| compound | system | method | remark | change in standard Gibbs free energy at 25 °C [kJ/mol] |
|---|---|---|---|---|
| conversion of singlet distorted octahedral [Sn(OH)4(H2O)2] to singlet trigonal bipyramidal [Sn(OH)4(H2O)] in aqueous solution | balanced by liquid water | r2SCAN-D4/SMD//B3LYP-D4 with no outer waters | not checked against measurements | 8.9 |
| aqueous conversion of [Zr(C2O4)(OH)3(H2O)]⁻ (distorted octahedral, singlet, ligand bound by 2 carboxyl O) to [Zr(C2O4)(OH)3]⁻ (trigonal bipyramidal, singlet, ligand bound by 2 carboxyl O) | balanced by liquid water; ligand, in any protonation state: oxalate | r2SCAN-D4/SMD//B3LYP-D4 with no outer waters | not checked against measurements | 15.7 |
| aqueous conversion of [ZrF(OH)3(H2O)2] (distorted octahedral, singlet) to [ZrF(OH)3(H2O)3] (pentagonal bipyramidal, singlet) | balanced by liquid water | LC-ωPBE-D3(BJ)/SMD//B3LYP-D4 with no outer waters | not checked against measurements | 35.6 |
| the aqueous conversion of [Zn(H3SiO4)(OH)(H2O)4] (octahedral, singlet, ligand bound by 1 O, protonated at O ×3) to [Zn(H3SiO4)(OH)(H2O)2] (tetrahedral, singlet, ligand bound by 1 O, protonated at O ×3) | balanced by liquid water; ligand, in any protonation state: silicate | ωB97M-V/SMD//B3LYP-D4 with 12 explicit outer waters and a learned potential's vibrations | not checked against measurements; unsure by about 10 kJ/mol | 3.0 |
| the aqueous conversion of [Ce(HO2)2(H2O)5]²⁺ (distorted tricapped trigonal prismatic, singlet, ligand bound by 2 O and 2 OH, protonated at coordinated O ×2) to [Ce(HO2)2(H2O)4]²⁺ (dodecahedral, singlet, ligand bound by 2 O and 2 OH, protonated at coordinated O ×2) | balanced by liquid water; ligand, in any protonation state: peroxide | r2SCAN-D4/SMD//B3LYP-D4 with no outer waters | not checked against measurements | 4.3 |
| the aqueous conversion of [SiF4(H2O)2] (octahedral, singlet) to [SiF4] (tetrahedral, singlet) | balanced by liquid water | ωB97M-V/SMD//B3LYP-D4 with no outer waters | not checked against measurements | 11.1 |
| the aqueous conversion of [ZnCl(OH)(H2O)2] (tetrahedral, singlet) to [ZnCl(OH)(H2O)3] (trigonal bipyramidal, singlet) | balanced by liquid water | ωB97M-V/SMD//B3LYP-D4 with 12 explicit outer waters and a learned potential's vibrations | not checked against measurements; unsure by about 10 kJ/mol | 4.0 |
| aqueous conversion of [InF(H2O)5]²⁺ (octahedral, singlet) to [InF(H2O)7]²⁺ (dodecahedral, singlet) | balanced by liquid water | ωB97M-V/SMD//B3LYP-D4 with no outer waters | not checked against measurements | 33.0 |
| conversion of singlet distorted octahedral [MoO2Cl(OH)(H2O)2] to singlet trigonal bipyramidal [MoO2Cl(OH)(H2O)] in aqueous solution | balanced by liquid water | LC-ωPBE-D3(BJ)/SMD//B3LYP-D4 with no outer waters | not checked against measurements | 9.1 |
| aqueous conversion of [Zr(CO3)(OH)2(H2O)3] (pentagonal bipyramidal, singlet, ligand bound by 2 O) to [Zr(CO3)(OH)2(H2O)2] (trigonal prismatic, singlet, ligand bound by 2 O) | balanced by liquid water; ligand, in any protonation state: carbonate | LC-ωPBE-D3(BJ)/SMD//B3LYP-D4 with no outer waters | not checked against measurements | 15.9 |
| aqueous conversion of [WO2(C3H3O4)(OH)(H2O)] (distorted octahedral, singlet, ligand bound by 2 carboxyl O, protonated at carboxyl O) to [WO(C3H3O4)(OH)3(H2O)] (octahedral, singlet, ligand bound by 1 carboxyl O, protonated at carboxyl O) | balanced by liquid water; ligand, in any protonation state: malonate | r2SCAN-D4/SMD//B3LYP-D4 with no outer waters | not checked against measurements | 2.7 |
| aqueous conversion of [Bi(C2H3O2)(H2O)6]²⁺ (dodecahedral, singlet, ligand bound by 2 carboxyl O) to [Bi(C2H3O2)(H2O)7]²⁺ (square antiprismatic, singlet, ligand bound by 1 carboxyl O) | balanced by liquid water; ligand, in any protonation state: acetate | PBE0-D3(BJ)/SMD//B3LYP-D4 with no outer waters | not checked against measurements | 15.7 |
| aqueous conversion of [Fe(OH)3(H2O)3] (distorted octahedral, sextet) to [Fe(OH)3(H2O)2] (trigonal bipyramidal, sextet) | balanced by liquid water | r2SCAN-D4/SMD//B3LYP-D4 with no outer waters | not checked against measurements | -10.3 |
| aqueous conversion of [La(NH3)(OH)(H2O)7]²⁺ (tricapped trigonal prismatic, singlet) to [La(NH3)(OH)(H2O)5]²⁺ (pentagonal bipyramidal, singlet) | balanced by liquid water | LC-ωPBE-D3(BJ)/SMD//B3LYP-D4 with no outer waters | not checked against measurements | -16.6 |
| the aqueous conversion of [Cu(C2HO4)(H2O)2] (roughly seesaw, singlet, ligand bound by 2 carboxyl O, protonated at carboxyl O) to [Cu(C2HO4)(H2O)] (T-shaped, singlet, ligand bound by 2 carboxyl O, protonated at carboxyl O) | balanced by liquid water; ligand, in any protonation state: oxalate | LC-ωPBE-D3(BJ)/SMD//B3LYP-D4 with no outer waters | not checked against measurements | -6.1 |
| aqueous conversion of [Ti(H2NSO3)(OH)3(H2O)2] (distorted octahedral, singlet, ligand bound by 1 amide N) to [Ti(H2NSO3)(OH)3(H2O)2] (octahedral, singlet, ligand bound by 1 sulfuryl O) | ligand, in any protonation state: sulfamate | PBE0-D3(BJ)/SMD//B3LYP-D4 with no outer waters | not checked against measurements | -8.2 |
| the aqueous conversion of [WO2(C2HO4)(C2H2O4)(OH)(H2O)] (distorted octahedral, singlet, ligand bound by 2 carboxyl O, protonated at carboxyl O ×3) to [WO2(C2HO4)2(H2O)] (octahedral, singlet, ligand bound by 3 carboxyl O, protonated at carboxyl O ×2) | balanced by liquid water; ligand, in any protonation state: oxalate | LC-ωPBE-D3(BJ)/SMD//B3LYP-D4 with no outer waters | not checked against measurements | -9.3 |
| aqueous conversion of [Ru(NH3)(H2O)5]⁴⁺ (octahedral, triplet) to [Ru(NH3)(H2O)6]⁴⁺ (capped octahedral, singlet) | balanced by liquid water | ωB97M-V/SMD//B3LYP-D4 with no outer waters | not checked against measurements | 31.5 |
| the aqueous conversion of [In(C4H5NO4)(H2O)3]⁺ (octahedral, singlet, ligand bound by 1 amine N and 2 carboxyl O) to [In(C4H6NO4)(OH)(H2O)4]⁺ (octahedral, singlet, ligand bound by 1 carboxyl O, protonated at amine N) | balanced by liquid water; ligand, in any protonation state: L-aspartate | r2SCAN-D4/SMD//B3LYP-D4 with no outer waters | not checked against measurements | -2.7 |
| aqueous conversion of [YCl2(H2O)6]⁺ (dodecahedral, singlet) to [YCl2(H2O)4]⁺ (octahedral, singlet) | balanced by liquid water | ωB97M-V/SMD//B3LYP-D4 with no outer waters | not checked against measurements | 16.0 |
| aqueous conversion of [Co(C2H7NO)(OH)(H2O)3]⁺ (octahedral, quartet, ligand bound by 1 alcohol OH and 1 amine N, protonated at coordinated alcohol O) to [Co(C2H7NO)(OH)(H2O)2]⁺ (trigonal bipyramidal, quartet, ligand bound by 1 alcohol OH and 1 amine N, protonated at coordinated alcohol O) | balanced by liquid water; ligand, in any protonation state: ethanolamine | ωB97M-V/SMD//B3LYP-D4 with no outer waters | not checked against measurements | 1.8 |
| the aqueous conversion of [Y(H3SiO4)(H2O)7]²⁺ (dodecahedral, singlet, ligand bound by 1 O, protonated at O ×3) to [Y(H3SiO4)(H2O)8]²⁺ (tricapped trigonal prismatic, singlet, ligand bound by 1 O, protonated at O ×3) | balanced by liquid water; ligand, in any protonation state: silicate | r2SCAN-D4/SMD//B3LYP-D4 with no outer waters | not checked against measurements | 25.2 |
| the aqueous conversion of [Ru(NH3)(OH)4(H2O)] (octahedral, triplet) to [Ru(NH3)(OH)4(H2O)] (octahedral, singlet) | - | ωB97M-V/SMD//B3LYP-D4 with no outer waters | not checked against measurements | 19.2 |
| the aqueous conversion of [Bi(C2H3N3)(H2O)7]³⁺ (square antiprismatic, singlet, ligand bound by 1 ring N, protonated at ring N) to [Bi(C2H3N3)(H2O)6]³⁺ (pentagonal bipyramidal, singlet, ligand bound by 1 ring N, protonated at ring N) | balanced by liquid water; ligand, in any protonation state: 1,2,4-triazole | LC-ωPBE-D3(BJ)/SMD//B3LYP-D4 with no outer waters | not checked against measurements | 8.6 |